First-principles data

Formula  Case  Functional  Remark  Result
clean W(110)  methoxo(methyl)bis(methylcyclopentadienyl)hafnium adsorbed on a full inhibitor layer of 3-hexyne (bound by hexyne → C6H9* + ½ H2; 3.4 per nm²), less one molecule per cell,, 1.48 nm² of surface per supercell  transition-state theory on r²SCAN+rVV10  not checked against measurements; with estimated vibrations  Arrhenius activation energy of molecular desorption (250 °C) 0.86 eV; log10 of the prefactor of molecular desorption in s⁻¹ (250 °C) 18.8; log10 of the rate constant of molecular desorption in s⁻¹ (150 °C) 8.5; log10 of the rate constant of molecular desorption in s⁻¹ (250 °C) 10.5; log10 of the rate constant of molecular desorption in s⁻¹ (350 °C) 11.8
clean Mo(110)  MoCl5 adsorbed on a full inhibitor layer of C6H6 (bound by C6H6 → C6H5* + ½ H2; 2.6 per nm²), 1.54 nm² of surface per supercell  transition-state theory on optB88-vdW//r²SCAN+rVV10  not checked against measurements; the adsorbed precursor is ionized, so this holds only at about one per cell; with estimated vibrations  Arrhenius activation energy of molecular desorption (400 °C) 1.53 eV; log10 of the rate constant of molecular desorption in s⁻¹ (250 °C) 2.1; log10 of the rate constant of molecular desorption in s⁻¹ (400 °C) 5.4; log10 of the rate constant of molecular desorption in s⁻¹ (550 °C) 7.5
clean Ru(0001)  (cyclopentadienyl)tris(dimethylamido)hafnium adsorbed on a full inhibitor layer of benzenethiol (bound by PhSH → C6H5* + S* + ½ H2; 1.9 per nm²), 1.57 nm² of surface per supercell  transition-state theory on rev-vdW-DF2//r²SCAN+rVV10  not checked against measurements; with estimated vibrations  Arrhenius activation energy of molecular desorption (250 °C) 0.69 eV; log10 of the rate constant of molecular desorption in s⁻¹ (150 °C) 10.9; log10 of the rate constant of molecular desorption in s⁻¹ (250 °C) 12.5
OH-terminated amorphous HfO$_{2}$ (6.7 OH nm⁻²)  HfI4 adsorbed on a full inhibitor layer of butylphosphonic acid (bound by BuPO3H2 + OH* → PC4H10O3* + H2O; 3.3 per nm²), less one molecule per cell,, 1.19 nm² of surface per supercell  transition-state theory on ωB97M-V//r²SCAN+rVV10  not checked against measurements; one patch of a glass that a learned potential made; with estimated vibrations  Arrhenius activation energy of molecular desorption (250 °C) 1.85 eV; log10 of the rate constant of molecular desorption in s⁻¹ (150 °C) -4.0; log10 of the rate constant of molecular desorption in s⁻¹ (250 °C) 0.2; log10 of the rate constant of molecular desorption in s⁻¹ (350 °C) 3.1
OH-terminated amorphous SiO$_{2}$ (4.1 OH nm⁻²)  triethylaluminium adsorbed on a full inhibitor layer of (dimethylamino)trimethylsilane (bound by SiMe3(NMe2) + H* → SiC3H9* + C2H7N; 2.8 per nm²), less one molecule per cell,, 1.45 nm² of surface per supercell  transition-state theory on ωB97M-V//r²SCAN+rVV10  not checked against measurements; one patch of a glass that a learned potential made; the slab has a lower form; with estimated vibrations  Arrhenius activation energy of molecular desorption (250 °C) 1.10 eV; log10 of the rate constant of molecular desorption in s⁻¹ (150 °C) 6.4; log10 of the rate constant of molecular desorption in s⁻¹ (250 °C) 8.9; log10 of the rate constant of molecular desorption in s⁻¹ (350 °C) 10.6
OH-terminated amorphous TiO$_{2}$ (4.1 OH nm⁻²)  MoCl5 adsorbed on a full inhibitor layer of bis(dimethylamino)dimethylsilane (bound by SiMe2(NMe2)2 + H* → SiC4H12N* + C2H7N; 2.0 per nm²), less one molecule per cell,, 1.46 nm² of surface per supercell  transition-state theory on optB88-vdW//r²SCAN+rVV10  not checked against measurements; one patch of a glass that a learned potential made; with estimated vibrations  Arrhenius activation energy of molecular desorption (400 °C) 1.54 eV; log10 of the rate constant of molecular desorption in s⁻¹ (250 °C) 2.9; log10 of the rate constant of molecular desorption in s⁻¹ (400 °C) 6.2; log10 of the rate constant of molecular desorption in s⁻¹ (550 °C) 8.3
amorphous Si3N4 with 4.3 NH2 and 4.3 NH per nm²  bis(ethylbenzene)molybdenum adsorbed on a full inhibitor layer of acetic acid (bound by AcOH + NH2* → C2H3O2* + NH3; 4.3 per nm²), less one molecule per cell,, 1.16 nm² cell  transition-state theory on optB88-vdW//r²SCAN+rVV10  not checked against measurements; one patch of a glass that a learned potential made; the slab has a lower form; with estimated vibrations  Arrhenius activation energy of molecular desorption (250 °C) 1.22 eV; log10 of the rate constant of molecular desorption in s⁻¹ (150 °C) 3.9; log10 of the rate constant of molecular desorption in s⁻¹ (250 °C) 6.7; log10 of the rate constant of molecular desorption in s⁻¹ (350 °C) 8.5
clean Co(0001)  (cyclopentadienyl)tris(dimethylamido)hafnium adsorbed, 0.84 nm² of surface per supercell  transition-state theory on rev-vdW-DF2//r²SCAN+rVV10  this method missed its lab check on desorption; crowded by its periodic images  Arrhenius activation energy of molecular desorption (250 °C) 1.46 eV; log10 of the rate constant of molecular desorption in s⁻¹ (150 °C) 5.2; log10 of the rate constant of molecular desorption in s⁻¹ (250 °C) 8.5; log10 of the rate constant of molecular desorption in s⁻¹ (350 °C) 10.8; log10 of the rate constant of molecular desorption in s⁻¹ (450 °C) 12.3
bare C54-TiSi2(001)  tetrakis(dimethylamido)hafnium adsorbed on a full inhibitor layer of acetic acid (bound by AcOH → C2H3O2* + H*; 3.2 per nm²), 1.57 nm² cell  transition-state theory on rev-vdW-DF2//r²SCAN+rVV10  not checked against measurements; the slab has a lower form; with estimated vibrations  Arrhenius activation energy of molecular desorption (250 °C) 0.68 eV; log10 of the rate constant of molecular desorption in s⁻¹ (150 °C) 11.0; log10 of the rate constant of molecular desorption in s⁻¹ (250 °C) 12.6
bare TiN(100)  bis(ethylcyclopentadienyl)ruthenium adsorbed on a full inhibitor layer of aniline (bound by aniline → C6H6N* + ½ H2; 4.5 per nm²), less one molecule per cell,, 1.78 nm² cell  transition-state theory on rev-vdW-DF2//r²SCAN+rVV10  not checked against measurements; its electronic state is in doubt; with estimated vibrations  Arrhenius activation energy of molecular desorption (250 °C) 0.63 eV; log10 of the rate constant of molecular desorption in s⁻¹ (150 °C) 10.7; log10 of the rate constant of molecular desorption in s⁻¹ (250 °C) 12.2
OH-terminated amorphous Al$_{2}$O$_{3}$ (7.2 OH nm⁻²)  acetone adsorbed, 1.11 nm² of surface per supercell  transition-state theory on optB88-vdW//r²SCAN+rVV10  not checked against measurements; includes a surface proton's move; one patch of a glass that a learned potential made; the slab has a lower form  Arrhenius activation energy of molecular desorption (250 °C) 1.03 eV; log10 of the rate constant of molecular desorption in s⁻¹ (150 °C) 5.7; log10 of the rate constant of molecular desorption in s⁻¹ (250 °C) 8.0; log10 of the rate constant of molecular desorption in s⁻¹ (350 °C) 9.6; log10 of the rate constant of molecular desorption in s⁻¹ (450 °C) 10.7
bare Cu(111)  (cyclopentadienyl)tris(dimethylamido)hafnium adsorbed on a full inhibitor layer of butyl(dimethylamino)dimethylsilane (bound by SiMe2(nBu)(NMe2) → SiC8H20N* + ½ H2; 1.3 per nm²), less one molecule per cell,, 1.48 nm² cell  transition-state theory on r²SCAN+rVV10  not checked against measurements; with estimated vibrations  Arrhenius activation energy of molecular desorption (250 °C) 1.17 eV; log10 of the prefactor of molecular desorption in s⁻¹ (250 °C) 19.1; log10 of the rate constant of molecular desorption in s⁻¹ (150 °C) 5.2; log10 of the rate constant of molecular desorption in s⁻¹ (250 °C) 7.9; log10 of the rate constant of molecular desorption in s⁻¹ (350 °C) 9.7
monoclinic ZrO$_{2}$($\bar{1}$11), hydroxylated (4.5 bridging OH per nm²)  bis(ethylcyclopentadienyl)ruthenium adsorbed on a full inhibitor layer of acetic acid (bound by AcOH + OH* → C2H3O2* + H2O; 4.5 per nm²), 1.33 nm² of surface per supercell  transition-state theory on ωB97M-V//r²SCAN+rVV10  not checked against measurements; with estimated vibrations  Arrhenius activation energy of molecular desorption (250 °C) 1.00 eV; log10 of the rate constant of molecular desorption in s⁻¹ (150 °C) 6.3; log10 of the rate constant of molecular desorption in s⁻¹ (250 °C) 8.6; log10 of the rate constant of molecular desorption in s⁻¹ (350 °C) 10.2
bare Pt(111)  acetylacetone (enol) adsorbed, 1.07 nm² cell  transition-state theory on rev-vdW-DF2//r²SCAN+rVV10  this method missed its lab check on desorption; its electronic state is in doubt  Arrhenius activation energy of molecular desorption (250 °C) 1.06 eV; log10 of the rate constant of molecular desorption in s⁻¹ (150 °C) 6.8; log10 of the rate constant of molecular desorption in s⁻¹ (250 °C) 9.2; log10 of the rate constant of molecular desorption in s⁻¹ (350 °C) 10.8; log10 of the rate constant of molecular desorption in s⁻¹ (450 °C) 12.0
AlN(0001), with NH2 on three in four of the top Al atoms and NH3 on the rest, carrying the product of N-H* + Mo(NtBu)2(NMe2)2 → N-Mo(NtBu)2(NMe2)* + HNMe2  H2 adsorbed, 1.00 nm² cell  transition-state theory on HSE06-D3(BJ)//r²SCAN+rVV10  not checked against measurements; the polar slab has an unscreened field; the precursor's own reaction is doubtful  Arrhenius activation energy of molecular desorption (250 °C) 0.03 eV; log10 of the rate constant of molecular desorption in s⁻¹ (150 °C) 11.4; log10 of the rate constant of molecular desorption in s⁻¹ (250 °C) 11.5; log10 of the rate constant of molecular desorption in s⁻¹ (350 °C) 11.5; log10 of the rate constant of molecular desorption in s⁻¹ (450 °C) 11.5
amorphous WO$_{3}$, OH coverage 4.1 nm⁻² (native WOx model)  tricarbonyl(trimethylenemethane)ruthenium adsorbed on a full inhibitor layer of (dimethylamino)trimethylsilane (bound by SiMe3(NMe2) + H* → SiC3H9* + C2H7N; 2.7 per nm²), less one molecule per cell,, 1.46 nm² of surface per supercell  transition-state theory on optB88-vdW//r²SCAN+rVV10  not checked against measurements; one patch of a glass that a learned potential made; with estimated vibrations  Arrhenius activation energy of molecular desorption (250 °C) 0.82 eV; log10 of the rate constant of molecular desorption in s⁻¹ (150 °C) 7.7; log10 of the rate constant of molecular desorption in s⁻¹ (250 °C) 9.6; log10 of the rate constant of molecular desorption in s⁻¹ (350 °C) 10.9
OH-terminated amorphous Ta$_{2}$O$_{5}$ (4.7 OH nm⁻²)  MoO2Cl2 adsorbed on a full inhibitor layer of ethanol (bound by EtOH + OH* → C2H5O* + H2O; 4.7 per nm²), less one molecule per cell,, 1.27 nm² of surface per supercell  transition-state theory on optB88-vdW//r²SCAN+rVV10  not checked against measurements; one patch of a glass that a learned potential made; the slab has a lower form; with estimated vibrations  Arrhenius activation energy of molecular desorption (400 °C) 1.14 eV; log10 of the rate constant of molecular desorption in s⁻¹ (250 °C) 7.8; log10 of the rate constant of molecular desorption in s⁻¹ (400 °C) 10.3; log10 of the rate constant of molecular desorption in s⁻¹ (550 °C) 11.8
Cu2O(100) with 5.6 bridging OH per nm² (a model of copper's native oxide)  tricarbonyl(trimethylenemethane)ruthenium adsorbed on a full inhibitor layer of acetic acid (bound by AcOH + OH* → C2H3O2* + H2O; 5.6 per nm²), less one molecule per cell,, 1.43 nm² cell  transition-state theory on r²SCAN+rVV10  not checked against measurements; with estimated vibrations  Arrhenius activation energy of molecular desorption (250 °C) 0.59 eV; log10 of the prefactor of molecular desorption in s⁻¹ (250 °C) 17.6; log10 of the rate constant of molecular desorption in s⁻¹ (150 °C) 10.5; log10 of the rate constant of molecular desorption in s⁻¹ (250 °C) 11.8; log10 of the rate constant of molecular desorption in s⁻¹ (350 °C) 12.7